Computed values

an O vacancy with added N near the interface of SiO2 on Si(001) (model 3) (1.8 Å into the amorphous SiO2 from interface 1) was studied in TASK (remark: one site in one model; includes a wider rearrangement of the stack; the defect moves or rebonds away from this site; its depth differs with its charge; the same calculation in HSE06 missed its lab check), where its ε(+1/0) − E<sub>VBM</sub>, Si equals 0.19 eV and its ε(0/-1) − E<sub>VBM</sub>, Si equals 0.62 eV.